Simulation summary

| Compound | Space group | System | Method | Surface formation energy [J/m²] |
|---|---|---|---|---|
| Co3Mn(100) surface | I4/mmm | 5.2 Å film | MACE-MPA-0 (machine-learned potential) | 2.3 |